Calculated properties

According to DFT-r2SCAN, interstitial S in TaN (P-62m) (most stable site, S takes a site of N and pushes that atom out, S next to 5 Ta and 6 N, host N displaced off the lattice sites) (remark: rough, from a coarse k-mesh) has an Ω_rel of 16.5 Å^3.
At the rev-vdW-DF2//r²SCAN+rVV10 level, a neutral Pb atom on Si's site in clean Si(001)-(2×1) surface with Sb as the topmost atomic layer (A = 2.36 nm² per surface cell) (remark: r2SCAN+rVV10 missed its lab check) shows a ΔE_seg (L9 → L2), <0 favourable of -0.53 eV, a segregation energy from layer 9 to layer 3 (between dimer rows), negative if favorable of -0.36 eV, a ΔE(9→4) between dimer rows, negative when favorable of -0.26 eV, a ΔE(9→4) under a dimer row, negative when favorable of 0.13 eV and a sixth-layer segregation energy, referenced to the ninth layer, negative if favourable of -0.02 eV.
According to DD-r²SCAN, Na on Ga's site in beta-Ga2O3 (C2/m) (on the Ga site with 6 O neighbours at a mean 2.00 Å, net spin 2 μB at charge +2 and 1 μB at charge +1) (remark: such barriers missed their lab check, and real ones can be far lower) has a Marcus electron-capture barrier, q = +2 of 1.78 eV.
At the DFT-r2SCAN level, an N vacancy near the interface of Si2N2O on Si(001) (3.3 Å into the amorphous Si2N2O from interface 1, at a site bonded to 3 Si) (remark: one site in one model; the same calculation in HSE06 missed its lab check) shows a trap energy ET − EV for the +1/0 transition, referenced to the Si valence band of 0.22 eV.
According to DFT-HSE06, interstitial O near the interface of SiO2 on the polar faces of Al0.25Ga0.75N (5.7 Å into the amorphous SiO2 from interface 2, the N face, (000-1), of Al0.25Ga0.75N against SiO2, bonded to 1 O + 1 Si at charge +1, bonded to 1 Ga + 1 Si at charge -2) (remark: one site in one model; includes a wider rearrangement of the stack; the defect moves or rebonds away from this site; not converged with the cell's size; its depth differs with its charge; this method missed its lab check) has an E(0/-2) − EV, with EV of Al0.25Ga0.75N of 2.42 eV, an energy from the 0/-2 defect transition level up to the Al0.25Ga0.75N CBM of 1.30 eV, a thermodynamic charge-state transition energy (0/-2) measured from the valence band top of amorphous SiO2 of 3.25 eV and a depth of the (0/-2) defect level below the conduction band edge of amorphous SiO2 of 4.22 eV.
According to rev-vdW-DF2//r²SCAN+rVV10, the etch step (*Ge)2(*GeBr)GeBr + MeOH(g) → (*Ge)2(*GeBr)Ge(OCH3) + HBr(g) (MeOH replacing Br) on bromine-passivated Ge(100)-2×1 surface with one bromine atom on each dimer atom (simulation cell of 1.28 nm²) (remark: r2SCAN+rVV10 missed its lab check on barriers; the saddle may be that of another motion) has an activation energy Ea with respect to the adsorbed reactant state of 0.98 eV, a transition-state energy relative to the separated reactants of 0.78 eV, a reverse barrier from the adsorbed products of 0.36 eV and a max(E_later − E_earlier) over all pairs of states on the reaction pathway, desorption included of 0.98 eV.
At the LAK on r²SCAN geometries level, an O atom (bonded to 1 Ga and 2 Zn; 3.68 Å from the defect) at an O vacancy (charge +2; the missing O was bonded to 1 Ga and 3 Zn; nearest metals Zn at 2.0 Å, Zn at 2.4 Å, Zn at 2.6 Å, Ga at 2.6 Å and Zn at 3.0 Å) in a-GaZnO (Ga:Zn = 1:5) (remark: such values missed their lab check; a learned potential made the glass) shows a ¹⁷O quadrupole coupling C_Q (eQV_zz/h) of 3.11 MHz.
According to rev-vdW-DF2, an ordered monolayer of the phosphonic acid C11H26NO3P (R-PO(OH)2 → RPO3H* + ½ H2, R = 11-aminoundecyl) on clean Ag(111) single-crystal surface (3.47 molecules/nm², 1 per cell) (remark: this kind of calculation missed its lab check; such changes were mostly too negative) has an overlayer-induced change in work function ΔW of -1.19 eV.